First-principles data

crystal; space group; functional; result
W2MoSe4Te2; No. 156; PBE0; calculated smallest direct gap 2.182 eV
Mo7Co6; No. 166; MACE-MPA-0 (machine-learned potential); formation energy -0.03 eV/atom